Ti3Ta2NbC6 (P3m1) / PET-MAD-S 1.6 (machine-learned potential) / bulk modulus: 247 GPa
wurtzite AlAs / GFN1-xTB (tight binding) / bulk modulus: 67 GPa [measured: AlAs (zincblende, F-43m): bulk modulus 77 GPa]
ScGaAlN3 (I4mm) / PET-MAD-S 1.6+D3(BJ) (machine-learned potential) / bulk modulus: 232 GPa
LuNiP (F-43m) / PBEsol / bulk modulus: 132 GPa
MgMn3Se4 (P-4m2) / SevenNet-0 (machine-learned potential) / bulk modulus: 51 GPa
K2Na3I5 (I4/mmm) / PET-MAD-S 1.6 (machine-learned potential) / bulk modulus: 15 GPa
Sn2HfZrO6 (R3m) / SevenNet-0 (machine-learned potential) / bulk modulus: 94 GPa
Mn2PCl (R-3m) / SevenNet-0 (machine-learned potential) (remark: not the ground state) / bulk modulus: 63 GPa